Calculated properties

| crystal | symmetry | system | functional | remark | result |
|---|---|---|---|---|---|
| LiCoC4O4 | P-43m | - | DD-r²SCANH | - | DD-r²SCANH direct–fundamental gap difference E_g,dir − E_g 0.01 eV |
| AgBi2TaTe2O10 | P-1 | - | HSE | - | theoretical minimum direct band gap 3.97 eV; theoretical fundamental gap including spin–orbit effects 3.43 eV; D_calc 7.35 g/cm3; formation energy with respect to competing phases 96 meV/atom |
| Ag2Al2Se3S | C2 | - | HSE | - | theoretical minimum direct band gap 2.49 eV; theoretical fundamental gap including spin–orbit effects 2.45 eV; D_calc 4.68 g/cm3; formation energy with respect to competing phases 4 meV/atom |
| CsRbHf4Zr4N10 | P2/m | - | r²SCAN+rVV10 | - | shear modulus 99 GPa; Young modulus 249 GPa |
| In2GaN3 | Cmc21 | - | G₀W₀@r²SCAN (with r²SCAN's spin-orbit coupling added) | - | theoretical smallest direct gap from G0W0 with spin-orbit coupling 1.32 eV; theoretical G₀W₀+SOC gap difference E_g(direct) − E_g(fundamental) 0.00 eV |
| MgCd3Te4 | Amm2 | (100) face | r²SCAN+rVV10 | - | electron affinity E_ea calculated with a semilocal XC functional 4.12 eV; ionization potential (semilocal DFT) 5.65 eV |
| Ta4Ni3IrPt4 | Pm | - | r²SCAN | - | magnetic moment 0.00 μ_B/atom |
| ZnRe3N6 | P63/mcm | - | GGA-PBEsol | - | incompressibility 179 GPa |
| KV2O5 | P21/c | - | r²SCAN | the magnetic order is undecided | magnetic moment 0.12 μ_B/atom |
| Pb6Sc7Hf8N12 | C2/m | - | r²SCAN | - | D_calc 10.09 g/cm3; formation energy with respect to competing phases 65 meV/atom; cohesion energy 6.17 eV atom⁻¹; DOS at E_F 0.36 per eV per atom |
| La32BTe23 | I-4 | (112) face | r²SCAN+rVV10 | - | surface energy per unit area 0.91 J/m2 |
| FeCo4Al | C2/m | interstitial H | r²SCAN | in a cell of 18 atoms | binding energy of an extra hydrogen atom to the host lattice -0.49 eV; relaxation volume Ω_rel of an interstitial hydrogen atom 2.6 Å³ |
| Fe5Al4Si | P4/mmm | (105) face | r²SCAN | - | E_ads(O) from r2SCAN -1.03 eV; E_ads(N) from r2SCAN -0.49 eV; E_ads(N) − E_ads(O) (r2SCAN) 0.54 eV |
| Cs2PtTe2 | Cmmm | - | r²SCAN+rVV10 | - | ΔH_f -0.98 eV atom⁻¹ |
| Mg12Zn3GaSe16 | R3m | - | HSEsol | - | theoretical band gap 1.34 eV |
| Sc2Nb2F13 | P-1 | - | r²SCAN | - | incompressibility 29 GPa |
| ZrGeSi | Cmcm | (010) face | r²SCAN | - | surface energy per unit area 1.41 J/m2 |
| Hf4PbO2 | P63/mmc | - | r²SCAN | - | magnetic moment 0.00 μ_B/atom |
| SrCu10MnSb4S13 | Fmm2 | - | HSE | - | V/N 20.6 Å^3/atom |
| Cu2Ga2TeSe3 | C2 | - | r²SCAN | - | incompressibility 65 GPa |
| Th8C7O | Fm-3m | - | r²SCAN | - | D_calc 10.68 g/cm3; cohesion energy 7.26 eV atom⁻¹; DOS at E_F 0.406 per eV per atom |
| Cu3NiTe4 | I-42m | - | r²SCAN+rVV10 | - | D_calc 6.56 g/cm3; formation energy with respect to competing phases 98 meV/atom; cohesion energy 3.45 eV atom⁻¹; DOS at E_F 0.74 per eV per atom |
| NaHf2NS2 | P-3m1 | (01-11) face | r²SCAN | - | work function Φ 3.09 eV |
| Zn3Be12GeSe16 | I-43m | - | r²SCANh | - | V/N 18.9 Å^3/atom |
| Co2SiP5 | C2/m | - | r²SCAN | - | shear modulus 99 GPa; Young modulus 243 GPa |
| Cu27Se16 | Pm | (101) surface | r²SCAN | - | surface energy per unit area 0.26 J/m2 |
| LiAl2TaO6 | R3 | (10-11) face | r²SCAN | - | surface energy per unit area 1.67 J/m2 |
| alpha-SnO | - | neutral O vacancy, oxygen chemical potential at its upper limit | r²SCAN+rVV10 | - | ΔE_f 4.30 eV |
| Cd(OH)F | Pnma | (010) surface | r²SCAN+rVV10 | - | ionization potential (semilocal DFT) 6.93 eV; electron affinity E_ea calculated with a semilocal XC functional 4.44 eV |
| Rh7Au5Be10 | Amm2 | - | r²SCAN | - | V/N 11.7 Å^3/atom |
| Li3Ta8Ir8Al3Sn5 | Pmm2 | - | r²SCAN | - | incompressibility 195 GPa |
| RuIrSn8 | C222 | (131) face | r²SCAN | - | surface energy per unit area 0.76 J/m2 |